DFT results

With DFT (PBE), we obtain for monoclinic ordered Sn₀.₂Si₀.₈ (C2/m) a computed smallest valence-to-conduction band gap at the same k-point of 0.512 eV.
With DFT (PBEsol), we obtain for rhodochrosite (MnCO3) (R-3c) (-1% uniaxial strain along [11-20]) a computed smallest valence-to-conduction band gap at the same k-point of 2.131 eV.
Calculations on monoclinic TiSiN₂O (Cc) (-0.5% uniaxial strain along [001]) with HSEsol yield a computed smallest valence-to-conduction band gap at the same k-point of 3.780 eV.
With hybrid DFT (HSE06), we obtain for zinc-blende InP a computed smallest valence-to-conduction band gap at the same k-point of 1.231 eV. Experiment gives it a band gap of 1.35 eV (cubic (-43m)).
Calculations on orthorhombic Hf₂LaNaS₆ (Amm2) with PBE0@PBE yield a computed smallest valence-to-conduction band gap at the same k-point of 3.016 eV.
With GLLB-SC, we obtain for CsRbPtCl6 (F-43m) (at 1.5 GPa) a computed smallest valence-to-conduction band gap at the same k-point of 3.250 eV.
Calculations on alpha-Li₃N (+3% biaxial strain in the (10-10) plane, other dimensions held) with DFT (PBE) yield a computed smallest valence-to-conduction band gap at the same k-point of 1.082 eV.
Calculations on HfZr3Se8 (P-43m) with r²SCAN+rVV10 yield a computed smallest valence-to-conduction band gap at the same k-point of 0.814 eV.
Calculations on zinc-blende Si₀.₅Ge₀.₅ (at 4 GPa) with HSE06@PBE yield a computed smallest valence-to-conduction band gap at the same k-point of 3.279 eV.
Calculations on rhombohedral ordered Li₀.₅Na₀.₅Cl₀.₅Br₀.₅ (R3m) (-1.5% biaxial strain in the (0001) plane) with PBE0@PBE yield a computed smallest valence-to-conduction band gap at the same k-point of 6.364 eV.
With HSE06@PBE, we obtain for rhombohedral GeSi₂N₄ (R3m) (+3.6% biaxial strain in the (11-20) plane) a computed smallest valence-to-conduction band gap at the same k-point of 3.488 eV.
With GW (G0W0 from PBE), we obtain for trigonal MoSSe (P3̄m1) (remark: doubtful) a computed smallest valence-to-conduction band gap at the same k-point of 2.015 eV.